- interstitial hydrogen in amorphous InGaZnO₄ quenched at 3 K/ps, 168-atom cell, configuration 2: r2SCAN + transition-state theory (remark: a learned potential made the glass; the activation energy is too high, to judge by measurements) log10 of the defect diffusivity in cm²/s, charge +1, 100 °C -17.6